{"compound": "α-cristobalite SiO2(101) with 4.9 single silanols per nm²", "system": "band of the Hf-N stretch of N bonded to two C and Hf (mixed with the rock of CH3 bonded to N; symmetric N-C stretch of CH3 bonded to N; 2 modes per cell) at the reacting site after the step B-O-H* + Hf(NMe2)4 → B-O-Hf(NMe2)3* + HNMe2 (earlier: BCl3 binds at O-H and loses Cl as HCl, then H2O replaces the grafted group's Cl with OH, releasing HCl (twice)), 1.6 nm² cell", "method": "rev-vdW-DF2", "remark": "such values missed their lab check in r2SCAN+rVV10; the product may have lower forms", "intensity-weighted average harmonic wavenumber [1/cm]": 523}